Simulation summary

We ran r2SCAN meta-GGA on a 2D Ga2Se3 monolayer of the α-In2Se3 structure type (in a form with sixfold metals and the middle anion moved along a lattice vector, on the polar form's lattice) (remark: not checked against measurements) and found that its energy relative to the polar form is 16.10 meV per 5-atom cell.